Calculated properties

scalar-relativistic r²SCAN gives the cadmium–iodine neutral-atom pair in isolation (spin-polarized (unrestricted), lowest state found) an excess of α over β electrons at an interatomic distance of 0.35 Å of 1, an excess of α over β electrons at an interatomic distance of 0.4 Å of 1, an excess of α over β electrons at an interatomic distance of 0.45 Å of 1, an excess of α over β electrons at an interatomic distance of 0.5 Å of 1, an excess of α over β electrons at an interatomic distance of 0.6 Å of 3 and an excess of α over β electrons at an interatomic distance of 0.7 Å of 3.
scalar-relativistic MP2 gives the carbon–silicon neutral-atom pair in isolation (spin-polarized (unrestricted), lowest state found) (remark: less sure, as one determinant describes the pair poorly; unlike r2SCAN's) an excess of α over β electrons at an interatomic distance of 1.3 Å of 2.